DD-PBE0 on HSE06 geometries gives a Sn dopant on an Al site in α-Al₂O₃ (space group R3̄c) (charge 0, spin 1/2, about C3 symmetry, nucleus: Al with 6 O at 1.85 to 2.01 Å, 4.94 Å from the atom with the most spin, mean of 3 alike) (remark: this charge is never the stable one; the isotropic part lacks core polarization) an a_iso(²⁷Al) of 3.46 MHz and an axial part b of the aluminum-27 hyperfine interaction (A∥ = A_iso + 2b) of 0.23 MHz.